Computed values

RaP₃ [C2/m] | r2SCAN+rVV10 shifted to the HSE06 gap | n(589 nm) for E ⊥ bc 3.26 | index of refraction along b at a wavelength of 589 nm 3.54 | n_c(589 nm) 3.73
TiH₂I₃ [P6₃/mmc] | r2SCAN+U+rVV10 shifted to the HSE06 gap | RI at 589 nm (polarization ⊥ c) 2.23 | n_c(589 nm) 2.42
Na₂PtTeO₆ [P3̄1c] | r2SCAN shifted to the HSE06 gap | RI at 589 nm (polarization ⊥ c) 2.12 | n_c(589 nm) 1.91
CsAgYBr₅ [C2/c] | r2SCAN+rVV10 shifted to the HSE06 gap | refractive index at 589 nm in a direction 28° from the a axis 1.84 | refractive index at 589 nm at 45° to the c axis 1.88 | index of refraction along b at a wavelength of 589 nm 1.88
NaTl₂VCl₆ [C2/m] | r2SCAN+U+rVV10 shifted to the HSE06 gap | refractive index at 589 nm at 14° to the c axis 1.87 | refractive index at 589 nm in a direction 15° from the a axis 1.92 | index of refraction along b at a wavelength of 589 nm 1.93
Bi₂InS₄Cl [C2/m] | r2SCAN+rVV10 shifted to the HSE06 gap | refractive index at 589 nm nearly normal to the bc plane 3.23 | refractive index at 589 nm at 6° to the c axis 3.36 | index of refraction along b at a wavelength of 589 nm 3.40
C₁₈H₁₂N₄O₄ [P1̄] | r2SCAN+rVV10 shifted to the HSE06 gap | refractive index at 589 nm nearly normal to the bc plane 1.54 | index of refraction at 589 nm along a principal axis tilted 25° from b 1.94 | refractive index at 589 nm at 14° to the c axis 2.25
K2Ca2(CO3)3 [R3] | r2SCAN shifted to the HSE06 gap | RI at 589 nm (polarization ⊥ c) 1.60 | n_c(589 nm) 1.62
C26H38N6Ni [C2/m] | r2SCAN+rVV10 shifted to the HSE06 gap | index of refraction along b at a wavelength of 589 nm 1.64 | refractive index at 589 nm at 18° to the c axis 1.66 | refractive index at 589 nm in a direction 27° from the a axis 1.70
Ra₂ScWO₆ [R3̄m] | r2SCAN+U shifted to the HSE06 gap | RI at 589 nm (polarization ⊥ c) 2.08 | n_c(589 nm) 2.09
C6H18Cl2N2O4 [P1] | r2SCAN+rVV10 shifted to the HSE06 gap | refractive index at 589 nm in a direction 54° from the a axis 1.58 | index of refraction at 589 nm along a principal axis tilted 43° from b 1.61 | refractive index at 589 nm at 30° to the c axis 1.62
MgMnV₄O₁₂ [C2] | r2SCAN+U shifted to the HSE06 gap | refractive index at 589 nm at 3° to the c axis 2.04 | index of refraction along b at a wavelength of 589 nm 2.20 | refractive index at 589 nm nearly normal to the bc plane 2.28